First-principles data

We ran r2SCAN+D4 on the (101̄7) face of Mo₆W (R3̄m) and found that its surface energy γ is 3.36 J/m2. We ran r2SCAN+rVV10 on cubic boron arsenide (F4̄3m) and found that its ΔE_f is -0.12 eV atom⁻¹.